First-principles data

## Ge3SnSi2N8 [Pm, #6]
DFT-PBE results
remark: doubtful: it includes the strain energy of another functional's geometry
energy of mixing from Ge3Si3N8 and Ge3Sn3N8 in the Pm structure: 42.86 meV/atom